DFT results

* Co2PtSi6 in P-3m1, No. 164: LDA formation energy -0.58 eV atom⁻¹
* MgZn2O3 in Cm, No. 8, Cm configuration, 39% heteroatomic pairs: PBE formation energy -1.84 eV atom⁻¹